Task: estimate the r²SCAN ΔSCF on r²SCAN+rVV10 geometries result for a surface Hf atom (bonded to 6 O, and to N of the adsorbate; 1.3 Å below the adsorbate-free surface's top heavy atom) beside reacted trisilylamine (split into SiH3 (on O) and H6NSi2 (on Hf)) on bare m-HfO2(-111) surface (coverage 0.76 per nm²) (remark: its lab check passed, but had no case like this; its calibration, in a metal, may not carry over; other products may be lower; less sure for a transition metal in a compound).
Answer: core-level Hf 4f7/2 binding energy (from the vacuum level of the adsorbate-free surface, calibrated to one measured line) 21.33 eV